Computed values

formula; space group; case; functional; remark; adsorption energy per H atom relative to ½ H2 (negative = bound, no ZPE) [eV]
RuAl; Pm-3m; free-standing 1.04 nm thick (100) film, 7 atomic layers, both faces Al-terminated, with 5.6 H atoms/nm² adsorbed in an ordered layer on the top face; r²SCAN; not checked against measurements; 0.00
WSi2; I4/mmm; free-standing 0.68 nm thick (110) film, 3 atomic layers, with 5.6 H atoms/nm² adsorbed in an ordered layer on the top face; RPBE on rescaled r2SCAN geometries; not checked against measurements; -0.18
NiSi2 (nickel disilicide); No. 225; freestanding 1.24-nm-thick (111)-oriented thin film, 12 atomic layers, Si termination top and bottom, bulk-truncated d_12(Si–Ni) = 0.78 Å, ordered H adatoms (8 nm⁻²) on the top face only; RPBE on rescaled r2SCAN geometries; not checked against measurements; -0.20
Rh; Fm-3m; free-standing 0.67 nm thick (110) film, 5 atomic layers, with 9.8 H atoms/nm² adsorbed in an ordered layer on the top face; r²SCAN; "not checked against measurements; magnetic here, unlike the bulk, perhaps spuriously"; -0.43
MoP (molybdenum monophosphide); No. 187; freestanding 0.8-nm-thick (0001)-oriented thin film, 5 atomic planes, Mo termination on each side, ordered H adsorption on the top surface at 5.5 atoms nm⁻²; PBEsol on rescaled r2SCAN geometries; not checked against measurements; -1.01
Cu (copper); No. 225; freestanding 0.76-nm-thick (110)-oriented thin film, thickness: 6 atomic layers, adsorbate: H (ordered, top side only), coverage: 5.5 atoms/nm²; r²SCAN; not checked against measurements; -0.29
Ir (iridium); No. 225; freestanding 1.78-nm-thick (111)-oriented thin film, thickness: 8 atomic layers, adsorbate: H (ordered, top side only), coverage: 7.8 atoms/nm²; PBEsol on rescaled r2SCAN geometries; not checked against measurements; -0.60